Calculated properties

Q: What does GGA-PBE give for the (11-20) face of wurtzite aluminium arsenide in P63mc, No. 186 (12.0 Å thin film)?
A: The electron affinity is 3.84 eV.
Measurements on AlAs (zincblende, F-43m) find an electron affinity of 3.5 eV (298 K).

Task: estimate the GGA-PBEsol result for the (110) surface of antifluorite K2O in Fm-3m (9.0 Å film).
Answer: electron affinity 1.31 eV

Q: What does LDA give for the (100) face of tetragonal silicon(IV) oxide in I41/amd, No. 141 (5.3 Å thin film)?
A: The electron affinity is 3.06 eV.
Measurements on SiO2 (amorphous) find an electron affinity of 0.9 eV (300 K, approximate).

Task: estimate the GGA-PBE result for the (110) surface of rock-salt ZnO in Fm-3m (6.1 Å film).
Answer: electron affinity 5.18 eV
As measured, ZnO (P63mc) has an electron affinity of 4.5 eV.

Task: estimate the GGA-PBEsol result for a (110)-oriented film of indium monoarsenide (thickness ~9 Å, P replacing the outermost As atoms).
Answer: electron affinity 4.24 eV

Q: What does PBEsol+D3(BJ) give for the (10-10) face of 4H-carborundum (10.7-Å-thick slab passivated with hydrogen)?
A: The electron affinity is 2.35 eV.

Task: estimate the rev-vdW-DF2 result for a 2D sheet of γ-gallium monoselenide (4 ML) (remark: doubtful).
Answer: electron affinity 4.46 eV
Experimentally, GaSe (phase not stated) has an electron affinity of 3.35 eV.

Q: What does rev-vdW-DF2 give for a 2D sheet of rhombohedral GeBi2Te4 in R-3m, No. 166 (1-layer-thick film)?
A: The electron affinity is 4.36 eV.

Task: estimate the GGA-PBE result for the (11-20) face of trigonal GaAlN2 in P3m1, No. 156 (9.5 Å thin film).
Answer: electron affinity 3.58 eV

Task: estimate the GGA-PBEsol result for a 2D sheet of tungsten(IV) sulfide.
Answer: electron affinity 3.92 eV

Task: estimate the RPBE result for the (001) face of tetragonal tin difluoride in P41212, No. 92 (6.4 Å thin film).
Answer: electron affinity 2.57 eV

Task: estimate the r²SCAN+rVV10 result for a (110)-oriented film of cesium hexabromoplatinate(IV) (thickness t ≈ 8 Å).
Answer: electron affinity 4.82 eV

Q: What does revTPSS give for the (110) face of ferroelectric sodium nitrite (15.2 Å thin film)?
A: The electron affinity is 3.05 eV.

Task: estimate the GGA-PBE result for the (110) face of tetragonal Mg3ZnO4 in P4/mmm, No. 123 (4.2 Å thin film).
Answer: electron affinity 2.08 eV

Task: estimate the PBE0@PBE result for the (110) surface of ZrGeTe4 in Cmc21 (7.7 Å film).
Answer: electron affinity 3.74 eV

Q: What does GGA-PBE give for the (010) face of orthorhombic Ti2N2O in Cmc21, No. 36 (9.1 Å thin film)?
A: The electron affinity is 2.77 eV.

Q: What does r²SCAN give for the (010) face of orthorhombic TiGeO4 in Cmmm, No. 65 (16.3 Å thin film)?
A: The electron affinity is 6.60 eV.

Task: estimate the r²SCAN+rVV10 result for the (110) face of beta-mercury(II) sulfide (12.5 Å thin film).
Answer: electron affinity 5.09 eV

Q: What does PBE+D3 give for the (11-20) face of trigonal MgCdZnTe3 in P3m1, No. 156 (9.1 Å thin film)?
A: The electron affinity is 3.69 eV.

Q: What does PW91 give for the (11-20) face of rhombohedral Zn2SeTe in R3m, No. 160 (6.3 Å thin film)?
A: The electron affinity is 3.79 eV.

Q: What does rSCAN give for the (001) face of beta-TaNO in P21/c, No. 14 (7.7 Å thin film)?
A: The electron affinity is 5.06 eV.

Task: estimate the GGA-PBE result for the (100) surface of HfO2 in Pca21 (10.5 Å film).
Answer: electron affinity 2.88 eV
In the lab, HfO2 (phase not stated) shows an electron affinity of 2.5 eV.

Q: What does WC give for a (110)-oriented film of gallium mononitride (thickness ~8 Å, B replacing the outermost Ga atoms)?
A: The electron affinity is 4.69 eV.

Q: What does rSCAN give for the (010) face of monoclinic Ga2AsP in Cm, No. 8 (11.7 Å thin film)?
A: The electron affinity is 3.95 eV.

Q: What does PBE+D3(BJ) give for the (11-20) face of rhombohedral Mg3ZnSe4 in R-3m, No. 166 (3.8 Å thin film)?
A: The electron affinity is 3.18 eV.

Q: What does r²SCAN+D3(BJ) give for a 2D sheet of monoclinic ZrSn3S8 in C2/m, No. 12 (1-layer-thick film)?
A: The electron affinity is 5.82 eV.

Q: What does PBEsol+U give for the (001) surface of TaVO5 in P21/m (12.4 Å film)?
A: The electron affinity is 5.06 eV.

Q: What does LDA give for the (11-20) face of rhombohedral Ga5P3As2 in R3m, No. 160 (5.9 Å thin film)?
A: The electron affinity is 5.00 eV.

Q: What does PBE+U give for a sheet of Cr4O4Br3Cl (remark: doubtful)?
A: The electron affinity is 4.69 eV.

Q: What does GGA-PBE give for the (11-20) face of trigonal CrCdSTe in P3m1, No. 156 (7.6 Å thin film)?
A: The electron affinity is 4.35 eV.

Q: What does GGA-PBE give for a sheet of Al4Ga2Se3S3?
A: The electron affinity is 3.87 eV.

Task: estimate the GGA-PBEsol result for the (100) face of orthorhombic Zn5Se3Te2 in Imm2, No. 44 (8.2 Å thin film).
Answer: electron affinity 3.64 eV